Computed values

DFT-r2SCAN run on SnRuCe (C2/m), (001) surface, 19.2 Å thin film finished: surface energy σ = 1.2 J/m²
PET-OMat-S (machine-learned potential) run on In5NP3As (R3m), (11-20) surface, 8.1 Å film finished: surface energy σ = 0.4 J/m²